| formula | space group | system | functional | remark | result |
|---|---|---|---|---|---|
| Ge4Si3 | Cm | Al substituting for Ge (site 6 of 8), 1 in 24 | DFT (PBEsol) | - | calculated widest DOS gap near the Fermi level E_F 0.326 eV; calculated electronic gap between occupied and empty levels 0.000 eV |
| monoclinic BaZrSiO₅ | #15 | neutral vacancy on the Zr sublattice (VZr), 32-atom simulation cell | r²SCAN+D3(BJ) | - | net μ_spin per cell 4 μ_B; maximum atom-resolved spin moment 1.231 μ_B |
| rhombohedral Cd₄ZnO₅ | #160 | - | DFT (PBEsol) | - | length of lattice vector a 3.478 Å; lattice constant c 43.48 Å; mass per unit volume 6.509 g/cc; average nearest-neighbor distance 2.114 Å; shortest interatomic distance d_min 1.936 Å |
| rhombohedral Ru₃Rh₃Co | #160 | (112̄0) surface, 5.3 Å thick | SOGGA | - | density of states within about 0.2 eV of the Fermi energy 1.504 states/eV per atom; spin polarisation near the Fermi level -10.76 %; maximum atom-resolved spin moment 1.954 μ_B |
| Cd3Zn3S2Se4 | Cm | Hg substituting for Zn (site 2 of 3), 1 in 9 | BEEF-vdW | doubtful: it includes the strain energy of another functional's geometry | substitutional energy 1.4 eV |
| monoclinic MoWVReS₈ | #8 | - | r²SCAN+D3(BJ) | - | average volume per atom 18 A^3/atom |
| rhombohedral TiCo₃ | #166 | (0001) surface, 6.1 Å thick | r2SCAN meta-GGA | doubtful | electron work function 5.0 eV |
| monoclinic Al₅As₃Sb₂ | #8 | Bi-on-Sb substitution (BiSb) (site 1 of 2), on 1 of 6 sublattice sites | GW (G0W0 from r²SCAN) | - | calculated widest DOS gap near the Fermi level E_F 1.543 eV; calculated electronic gap between occupied and empty levels 1.543 eV |
| orthorhombic Cd₃Hg₃Zn₂Se₈ | #35 | neutral vacancy on the Se sublattice (VSe) (next to 3 Hg and 1 Zn), 32-atom simulation cell | evGW0@r²SCAN | - | calculated widest DOS gap near the Fermi level E_F 1.273 eV; calculated electronic gap between occupied and empty levels 1.273 eV |
| trigonal PdPtGe | #156 | (112̄0) surface, 8.1 Å thick | HSE06 hybrid DFT | doubtful: it includes the strain energy of another functional's geometry | specific surface energy 1.4 J/m^2 |
| cubic Bi₂Pd | #225 | (110) surface, 14.3 Å thick | DFT-LDA | doubtful | density of states within about 0.2 eV of the Fermi energy 0.543 states/eV per atom |
| Y5Cu4Ga | P4/mmm | (110) surface, 4.9 Å film | HSE12s | doubtful: it includes the strain energy of another functional's geometry | specific surface energy 1.1 J/m^2 |